Calculated properties

| formula | space group | functional | electron mass (at 16° from [101]) [m_e] | electron mass (along b) [m_e] | electron mass (at 13° from [10−1]) [m_e] |
|---|---|---|---|---|---|
| NaAuS3 | No. 15 | r2SCAN | 0.27 | 1.4 | 1.7 |